Zn-site Al (Al_Zn) (site 4 of 5) in Zn₇PtSr₂ [C222, no. 21] (1 out of 21) was studied in HSE06, where its density of states within about 0.4 eV of the Fermi energy equals 0.384 states/eV per atom.

Within HSE06, Sc-site Ta (Ta_Sc) (next to 1 Pd, 4 Rh and 3 Zn) in ZnPdRh₂Sc₄ [R3̄m, no. 166] (1 out of 16) is found to have a density of states within about 0.4 eV of the Fermi energy of 0.469 states/eV per atom.

PtAg7 [Fm-3m] was studied in HSE06, where its density of states within about 0.4 eV of the Fermi energy equals 0.198 states/eV per atom.

Within r2SCAN, F-site Cl (Cl_F) in a sheet of titanium monofluoride (1 out of 18) is found to have a density of states within about 0.4 eV of the Fermi energy of 0.415 states/eV per atom.

Within vdW-DF2, Mo-site Au (Au_Mo) in A15 SnMo₃ (1 out of 24) is found to have a density of states within about 0.4 eV of the Fermi energy of 0.729 states/eV per atom.

Within HSEsol, Fe₃ZrB₂ [P6/mmm, no. 191] is found to have a density of states within about 0.4 eV of the Fermi energy of 0.434 states/eV per atom, a spin polarization P close to the Fermi level of 9.51 % and a largest local spin magnetic moment μ_spin of 2.661 Bohr magnetons.

Ti6MoWFe4 [I4/mmm] was studied in PBEsol, where its density of states within about 0.4 eV of the Fermi energy equals 0.707 states/eV per atom and its excess enthalpy over a mechanical mixture of P4/mmm Ti₃MoFe₂ and P4/mmm Ti₃WFe₂ equals 1.670 meV per atom.

Zn₄Ag [C2/m, no. 12] was studied in HSE06, where its density of states within about 0.4 eV of the Fermi energy equals 0.233 states/eV per atom.

Within r2SCAN, PtIrBa₂Ge [P4/nmm, no. 129] is found to have a density of states within about 0.4 eV of the Fermi energy of 0.380 states/eV per atom.

TaCrGaC [P-6m2] was studied in r2SCAN, where its density of states within about 0.4 eV of the Fermi energy equals 0.408 states/eV per atom, its spin polarization P close to the Fermi level equals 27.72 % and its largest local spin magnetic moment μ_spin equals 1.917 Bohr magnetons.

A neutral Hf-on-Zr antisite defect (Hf_Zr) in ordered Hf₀.₅Zr₀.₅Ir₂Zn [P4/mmm, no. 123] (supercell of 32 atoms) was studied in BEEF-vdW (remark: doubtful), where its density of states within about 0.4 eV of the Fermi energy equals 0.206 states/eV per atom.

Within BEEF-vdW, the neutral Co vacancy (V_Co) in CoW₃B₃ [Cmcm, no. 63] (supercell of 42 atoms) is found to have a density of states within about 0.4 eV of the Fermi energy of 0.386 states/eV per atom.

Bi₂Lu₂Cs₂S [I4/mmm, no. 139] was studied in rev-vdW-DF2, where its density of states within about 0.4 eV of the Fermi energy equals 0.277 states/eV per atom.

A neutral C vacancy (next to 4 Nb and 2 Ti) in TiNb4TaC6 [P1] (36-atom cell) was studied in HSE12s, where its density of states within about 0.4 eV of the Fermi energy equals 0.274 states/eV per atom.

A neutral Sn-on-In antisite defect (Sn_In) (site 1 of 4) in Sn₂In₆Ag₃Au₅ [Pmm2, no. 25] (supercell of 32 atoms) was studied in PBEsol, where its density of states within about 0.4 eV of the Fermi energy equals 0.312 states/eV per atom.

Within r2SCAN, Cu-site Ir (Ir_Cu) in T′-lanthanum cuprate (1 out of 5) (remark: doubtful: the run may have ended in a false, metastable or unconverged electronic or spin state) is found to have a density of states within about 0.4 eV of the Fermi energy of 0.173 states/eV per atom, a spin polarization P close to the Fermi level of -58.69 %, a net spin magnetisation per cell of 2.955 Bohr magnetons and a largest local spin magnetic moment μ_spin of 1.086 Bohr magnetons.